{"formula": "amorphous Si3N4 with NH2 and NH surface densities of 4.3 and 4.3 nm⁻²", "case": "etch step (*N)SiF3 + HCl(g) → *NH + SiClF3(g) (HCl breaking the last Si-N back bond; once the site has reacted with 2 HF), at the Si that starts bonded to F at 1.57, F at 1.58, F at 1.59 and N at 1.68 Å, whose 1.68 Å bond breaks, 1.16 nm² cell", "xc": "r2SCAN+rVV10", "remark": "one patch of a glass that a learned potential made; one site of one small amorphous model; the reference surface relaxed to a lower form; the surface is metastable, as it has a lower form", "highest occupied level of the slab (before the step, relative to vacuum) [eV]": -5.09, "lowest unoccupied level of the slab (before the step, relative to vacuum) [eV]": -0.93}
{"formula": "an As dangling bond (backed by two Ga and one As) near the interface of Al2O3 on As-terminated GaAs(001)", "case": "1.6 Å into the GaAs from interface 2, the lower As-terminated (001) face of GaAs against Al2O3, total charge 0, reaction: As-H + H2O → As-OH + H2", "xc": "HSE06 + transition-state theory with a kT/h prefactor", "remark": "one path at one site in one model; a route with other bond changes is lower; an end point may not be fully relaxed; more than one step, with one saddle converged; a lower spin state wasn't relaxed; not checked against measurements", "log10 of the zero-point-corrected reverse rate per second (at 125 °C)": -13.4, "log10 of the zero-point-corrected reverse rate per second (at 400 °C)": -2.4}
{"formula": "GaN (gallium nitride)", "case": "Mg dopant on a Ga site neighboring a Mn dopant on a Ga site, charge +1, spin 1, about Cs symmetry, nucleus: Mn with 4 N at 1.76 to 1.82 Å, part of the defect and with the most spin", "xc": "r2SCAN on HSE06 geometries", "net spin on the atom (in its Voronoi cell) [electrons]": 1.955}
{"formula": "gas-phase dissociative ionization e⁻ + LaCl2(OSiMe3) → LaCl(OSiMe3) + Cl⁺ + 2 e⁻", "xc": "ωB97M-V//ωB97X-D3(BJ)", "remark": "not checked against measurements", "thermochemical threshold energy at 0 K [eV]": 18.36}
{"formula": "amorphous In-Ga-Zn-O (In:Ga:Zn = 2:1:2)", "case": "O atom (bonded to 1 In, 1 Ga and 2 Zn; 3.94 Å from the defect) at interstitial H (charge -1; as a hydroxyl; nearest metals Zn at 2.5 Å, In at 2.7 Å, In at 2.8 Å, In at 3.0 Å and Zn at 3.1 Å)", "xc": "LAK on r2SCAN geometries", "remark": "such values missed their lab check; a learned potential made the glass; metals trap two of the electrons, and in HSE06 such forms are almost never as stable as charge +1; includes a lasting rearrangement of the glass", "quadrupole coupling C_Q of ¹⁷O [MHz]": 1.51}
{"formula": "F on O's site in amorphous In-Ga-Zn oxide (In:Ga:Zn = 1:1:4)", "case": "mean over sites", "xc": "r²SCAN", "remark": "a learned potential made the glass; not checked against measurements; the sites that gave a value needn't be typical", "Fermi level, counted upwards from the conduction band minimum, at which the ion takes two electrons and parts into a neutral O vacancy and a distant ion (charge +1) [eV]": 0.73}
{"formula": "α-cristobalite SiO2(101) with 4.9 single silanols per nm²", "case": "etch step (*O)SiF(CH3)2 + HF(g) → *OH + SiF2(CH3)2(g) (HF breaking the last Si-O back bond), 1.63 nm² cell", "xc": "transition-state theory on HSE06-D3(BJ)//r2SCAN+rVV10", "remark": "r2SCAN+rVV10 missed its lab check on barriers", "log10 of the rate of crossing the barrier in s⁻¹ (from the gas at 1 Torr, per free site, 25 °C)": -8.5, "log10 of the rate of crossing the barrier in s⁻¹ (from the gas at 1 Torr, per free site, 250 °C)": -3.7, "log10 of the rate of crossing the barrier in s⁻¹ (from the gas at 1 Torr, per free site, 600 °C)": -1.1, "log10 of the rate constant of crossing the barrier in s⁻¹ (from the adsorbed state, 25 °C)": -7.8, "log10 of the rate constant of crossing the barrier in s⁻¹ (from the adsorbed state, 250 °C)": 1.2, "log10 of the rate constant of crossing the barrier in s⁻¹ (from the adsorbed state, 600 °C)": 6.0}
{"formula": "polar orthorhombic (Pca21) Hf0.5Zr0.5O2 with Se on 1.56% of the anion sites", "case": "stress-free, one quasi-random Hf16Zr16O63Se cell, uniform polarization reversal through the tetragonal structure", "xc": "r2SCAN+rVV10", "remark": "not checked against measurements; the tetragonal structure is distorted", "switching barrier [meV per formula unit]": 71.7, "energy of the reversed state relative to the start, with the dopants left in place [meV per formula unit]": 4.2, "spontaneous polarization (half the charge switched along c) [μC/cm²]": 54.5}